{"formula": "MgZr₅Ru₆", "sg": "P3̄m1, No. 164", "case": "(0001)-oriented surface", "xc": "DFT-r2SCAN", "work function Φ [eV]": 3.87}
{"formula": "Ho₂Ta₂C₃", "sg": "C2/m, No. 12", "case": "(311̄)-oriented surface", "xc": "DFT-r2SCAN", "work function Φ [eV]": 3.43}
{"formula": "Sc₄HfN₅", "sg": "Immm, No. 71", "case": "(105)-oriented surface", "xc": "DFT-r2SCAN", "work function Φ [eV]": 2.32}
{"formula": "Sc₅Ga₃", "sg": "C2/m, No. 12", "case": "(111̄)-oriented surface", "xc": "DFT-r2SCAN", "work function Φ [eV]": 3.29}
{"formula": "palladium", "case": "(111)-oriented surface", "xc": "DFT-PBEsol", "work function Φ [eV]": 5.37, "measured": "work function = 5.16 eV (single crystal, (111) face)"}
{"formula": "Fe8Al3", "sg": "R-3m", "case": "(0001) surface", "xc": "DFT-r2SCAN", "work function Φ [eV]": 4.24}
{"formula": "MnAl₂Si", "sg": "P6₃/mmc, No. 194", "case": "(101̄2)-oriented surface", "xc": "DFT-r2SCAN", "work function Φ [eV]": 4.23}
{"formula": "Ge₃Te₄", "sg": "R3̄m, No. 166", "case": "(011̄5)-oriented surface", "xc": "DFT-r2SCAN", "work function Φ [eV]": 4.57}
{"formula": "NbNi2Te3", "sg": "P21/m", "case": "(10-1) surface, no spin", "xc": "r2SCAN+rVV10", "work function Φ [eV]": 4.75}
{"formula": "Sc₆TeSe₂", "sg": "P2₁/c, No. 14", "case": "(011)-oriented surface", "xc": "DFT-r2SCAN", "work function Φ [eV]": 3.83}
{"formula": "Fe₃Ge₂", "sg": "R3̄m, No. 166", "case": "(011̄2)-oriented surface", "xc": "DFT-r2SCAN", "work function Φ [eV]": 4.61}
{"formula": "MAX-phase V₂GaN", "case": "(101̄3)-oriented surface", "xc": "DFT-r2SCAN", "work function Φ [eV]": 4.17}
{"formula": "TiTa₆Nb₂", "sg": "P3̄m1, No. 164", "case": "(202̄3)-oriented surface", "xc": "DFT-r2SCAN", "work function Φ [eV]": 3.68}
{"formula": "Y2GaAs", "sg": "Cmcm", "case": "(010) surface", "xc": "DFT-r2SCAN", "work function Φ [eV]": 3.59}
{"formula": "Na₃HgBi", "sg": "P2₁/m, No. 11", "case": "(101̄)-oriented surface", "xc": "r2SCAN+rVV10", "work function Φ [eV]": 2.53}
{"formula": "D022 titanium trialuminide", "case": "(110)-oriented surface", "xc": "DFT-r2SCAN", "work function Φ [eV]": 4.18}
{"formula": "ZrAsTe", "sg": "Immm", "case": "(010) surface", "xc": "r2SCAN+D4", "work function Φ [eV]": 5.04}
{"formula": "ScVB₄", "sg": "P6/mmm, No. 191", "case": "(101̄2)-oriented surface", "xc": "DFT-r2SCAN", "work function Φ [eV]": 4.14}
{"formula": "ScHfSn", "sg": "P4/nmm, No. 129", "case": "(001)-oriented surface", "xc": "DFT-r2SCAN", "work function Φ [eV]": 3.55}
{"formula": "Tl₅As", "sg": "C2/m, No. 12", "case": "(001)-oriented surface", "xc": "DFT-r2SCAN", "work function Φ [eV]": 3.60}
{"formula": "Mn₅Fe₂", "sg": "C2/c, No. 15", "case": "(100)-oriented surface", "xc": "DFT-r2SCAN", "work function Φ [eV]": 3.50}
{"formula": "PaCF", "sg": "C2/m, No. 12", "case": "(001)-oriented surface", "xc": "r2SCAN+rVV10", "work function Φ [eV]": 2.77}
{"formula": "Ca₃Al₂Ge₂", "sg": "Immm, No. 71", "case": "(001)-oriented surface", "xc": "DFT-r2SCAN", "work function Φ [eV]": 2.12}
{"formula": "NaMg4Sn2", "sg": "P42/mnm", "case": "(301) surface", "xc": "DFT-r2SCAN", "work function Φ [eV]": 3.74}